We ran SCAN0 on BiSbTe₅ (Cm, No. 8) (remark: doubtful: it includes the strain energy of another functional's geometry) and found that its mixing enthalpy with respect to C2/m Sb₂Te₅ and C2/m Bi₂Te₅ is 1.677 meV per atom.